Computed values

Zn7Mn6 (R-3m, No. 166) by PBEsol (remark: not the ground state; doubtful: the run may have ended in a false, metastable or unconverged electronic or spin state) -> near-Fermi-level density of states (DOS, window half-width ≈ 0.4 eV) 0.899 states/eV per atom, spin polarisation in the vicinity of the Fermi level -17.85 %, maximum site-projected spin moment 3.303 μ_B